First-principles data

orthorhombic NbWB₂ (space group #38) was studied in PBEsol+DMFT, where its maximum long-time d-shell magnetic moment in the paramagnetic phase equals 0.000 Bohr magnetons and its largest instantaneous d-shell magnetic moment equals 1.678 Bohr magnetons. tetragonal Ag₄Ru₅ (space group #139) was studied in PBEsol+DMFT, where its maximum long-time d-shell magnetic moment in the paramagnetic phase equals 0.213 Bohr magnetons, its largest instantaneous d-shell magnetic moment equals 1.610 Bohr magnetons and its quasi-particle mass in units of the bare band mass equals 1.224. tetragonal IrMn (space group #123) (+1.5% biaxial strain in the (001) plane, other dimensions held) was studied in PBEsol+DMFT, where its maximum long-time d-shell magnetic moment in the paramagnetic phase equals 2.415 Bohr magnetons and its largest instantaneous d-shell magnetic moment equals 2.955 Bohr magnetons. Mn2Ir4TlAl (space group P4/mmm) was studied in PBEsol+DMFT (remark: not the ground state), where its maximum long-time d-shell magnetic moment in the paramagnetic phase equals 3.722 Bohr magnetons and its largest instantaneous d-shell magnetic moment equals 3.856 Bohr magnetons. hexagonal Cr₂MoVN₄ (space group #187) (-2.25% biaxial strain in the (0001) plane, other dimensions held) was studied in PBEsol+DMFT, where its maximum long-time d-shell magnetic moment in the paramagnetic phase equals 0.404 Bohr magnetons, its largest instantaneous d-shell magnetic moment equals 1.895 Bohr magnetons and its quasi-particle mass in units of the bare band mass equals 1.450. Within PBEsol+DMFT, Mn2Co2Al7 (space group C2/m) is found to have a maximum long-time d-shell magnetic moment in the paramagnetic phase of 1.643 Bohr magnetons and a largest instantaneous d-shell magnetic moment of 2.430 Bohr magnetons. Within PBEsol+DMFT, pyrochlore Y₂V₂O₇ is found to have a maximum long-time d-shell magnetic moment in the paramagnetic phase of 0.978 Bohr magnetons and a largest instantaneous d-shell magnetic moment of 1.519 Bohr magnetons. VGe2 (space group I4/mmm) was studied in PBEsol+DMFT, where its maximum long-time d-shell magnetic moment in the paramagnetic phase equals 0.210 Bohr magnetons, its largest instantaneous d-shell magnetic moment equals 1.902 Bohr magnetons and its quasi-particle mass in units of the bare band mass equals 1.253. ZrCrSb (space group Pnma) (+1.6% uniaxial strain along [010], other dimensions held) was studied in PBEsol+DMFT, where its maximum long-time d-shell magnetic moment in the paramagnetic phase equals 3.657 Bohr magnetons and its largest instantaneous d-shell magnetic moment equals 3.879 Bohr magnetons. Within PBEsol+DMFT, triclinic CoGe₂F₆ (space group #2) (on the lattice of CrGe2F6) is found to have a maximum long-time d-shell magnetic moment in the paramagnetic phase of 2.931 Bohr magnetons and a largest instantaneous d-shell magnetic moment of 2.943 Bohr magnetons. tetragonal MnNiZn₂ (space group #139) (at 3 GPa) was studied in PBEsol+DMFT, where its maximum long-time d-shell magnetic moment in the paramagnetic phase equals 3.174 Bohr magnetons and its largest instantaneous d-shell magnetic moment equals 3.354 Bohr magnetons. hexagonal Mn₃Sn (space group #194) was studied in PBEsol+DMFT, where its maximum long-time d-shell magnetic moment in the paramagnetic phase equals 2.024 Bohr magnetons and its largest instantaneous d-shell magnetic moment equals 2.688 Bohr magnetons. trigonal Rh₆FeIr (space group #164) was studied in PBEsol+DMFT, where its maximum long-time d-shell magnetic moment in the paramagnetic phase equals 2.782 Bohr magnetons and its largest instantaneous d-shell magnetic moment equals 2.975 Bohr magnetons. AuPd3 (space group Cmmm) was studied in PBEsol+DMFT, where its maximum long-time d-shell magnetic moment in the paramagnetic phase equals 0.119 Bohr magnetons, its largest instantaneous d-shell magnetic moment equals 0.700 Bohr magnetons and its quasi-particle mass in units of the bare band mass equals 1.204. Within PBEsol+DMFT, monoclinic Fe₄Co (space group #12) is found to have a maximum long-time d-shell magnetic moment in the paramagnetic phase of 1.821 Bohr magnetons and a largest instantaneous d-shell magnetic moment of 2.365 Bohr magnetons. Within PBEsol+DMFT, monoclinic FeAuSb₄ (space group #10) is found to have a maximum long-time d-shell magnetic moment in the paramagnetic phase of 0.396 Bohr magnetons, a largest instantaneous d-shell magnetic moment of 1.667 Bohr magnetons and a quasi-particle mass in units of the bare band mass of 1.340. Within PBEsol+DMFT, monoclinic CoNiAgSb₄ (space group #12) (-1% biaxial strain in the (010) plane) is found to have a maximum long-time d-shell magnetic moment in the paramagnetic phase of 0.196 Bohr magnetons, a largest instantaneous d-shell magnetic moment of 1.363 Bohr magnetons and a quasi-particle mass in units of the bare band mass of 1.216. Within PBEsol+DMFT, monoclinic Zr₄RuSi₄ (space group #12) is found to have a maximum long-time d-shell magnetic moment in the paramagnetic phase of 0.088 Bohr magnetons, a largest instantaneous d-shell magnetic moment of 1.469 Bohr magnetons and a quasi-particle mass in units of the bare band mass of 1.037. Within PBEsol+DMFT, orthorhombic ordered MoIn₀.₅Ga₀.₅O₄ (space group #44) is found to have a maximum long-time d-shell magnetic moment in the paramagnetic phase of 1.381 Bohr magnetons and a largest instantaneous d-shell magnetic moment of 1.966 Bohr magnetons. Within PBEsol+DMFT, rhombohedral SrNiBr₆ (space group #148) is found to have a maximum long-time d-shell magnetic moment in the paramagnetic phase of 0.000 Bohr magnetons and a largest instantaneous d-shell magnetic moment of 1.102 Bohr magnetons. Within PBEsol+DMFT, Ir3PdCu2 (space group P4mm) is found to have a maximum long-time d-shell magnetic moment in the paramagnetic phase of 0.037 Bohr magnetons, a largest instantaneous d-shell magnetic moment of 0.793 Bohr magnetons and a quasi-particle mass in units of the bare band mass of 1.012. Within PBEsol+DMFT, monoclinic Mn₅B₂ (space group #15) is found to have a maximum long-time d-shell magnetic moment in the paramagnetic phase of 0.865 Bohr magnetons, a largest instantaneous d-shell magnetic moment of 2.168 Bohr magnetons and a quasi-particle mass in units of the bare band mass of 1.832. Sc6Ru3Au2 (space group Immm) was studied in PBEsol+DMFT, where its maximum long-time d-shell magnetic moment in the paramagnetic phase equals 0.048 Bohr magnetons, its largest instantaneous d-shell magnetic moment equals 1.427 Bohr magnetons and its quasi-particle mass in units of the bare band mass equals 1.027. tetragonal La₂PdZnP₂O₂ (space group #115) was studied in PBEsol+DMFT, where its maximum long-time d-shell magnetic moment in the paramagnetic phase equals 0.057 Bohr magnetons, its largest instantaneous d-shell magnetic moment equals 0.792 Bohr magnetons and its quasi-particle mass in units of the bare band mass equals 1.024. Within PBEsol+DMFT, trigonal HfTiVTe₆ (space group #156) is found to have a maximum long-time d-shell magnetic moment in the paramagnetic phase of 1.466 Bohr magnetons, a largest instantaneous d-shell magnetic moment of 2.294 Bohr magnetons and a quasi-particle mass in units of the bare band mass of 2.100. trigonal VPt₃Se₆Te₂ (space group #156) was studied in PBEsol+DMFT, where its maximum long-time d-shell magnetic moment in the paramagnetic phase equals 2.090 Bohr magnetons and its largest instantaneous d-shell magnetic moment equals 2.508 Bohr magnetons. quaternary Heusler MnRhCoSn was studied in PBEsol+DMFT, where its maximum long-time d-shell magnetic moment in the paramagnetic phase equals 3.809 Bohr magnetons and its largest instantaneous d-shell magnetic moment equals 3.923 Bohr magnetons. cubic V₄Fe₇RhSi₄ (space group #215) was studied in PBEsol+DMFT, where its maximum long-time d-shell magnetic moment in the paramagnetic phase equals 0.650 Bohr magnetons, its largest instantaneous d-shell magnetic moment equals 1.777 Bohr magnetons and its quasi-particle mass in units of the bare band mass equals 1.833. Within PBEsol+DMFT, monoclinic Hf₂TiCrN₄ (space group #10) is found to have a maximum long-time d-shell magnetic moment in the paramagnetic phase of 1.520 Bohr magnetons, a largest instantaneous d-shell magnetic moment of 2.234 Bohr magnetons and a quasi-particle mass in units of the bare band mass of 2.969. monoclinic PtV₂S₂Se₄ (space group #12) was studied in PBEsol+DMFT, where its maximum long-time d-shell magnetic moment in the paramagnetic phase equals 0.036 Bohr magnetons, its largest instantaneous d-shell magnetic moment equals 1.792 Bohr magnetons and its quasi-particle mass in units of the bare band mass equals 1.095. Within PBEsol+DMFT, Cu2FeGaSe4 (space group I-42m) is found to have a maximum long-time d-shell magnetic moment in the paramagnetic phase of 3.084 Bohr magnetons and a largest instantaneous d-shell magnetic moment of 3.198 Bohr magnetons. cubic TiVO₃ (space group #221) was studied in PBEsol+DMFT (remark: not the ground state), where its maximum long-time d-shell magnetic moment in the paramagnetic phase equals 1.938 Bohr magnetons and its largest instantaneous d-shell magnetic moment equals 2.042 Bohr magnetons.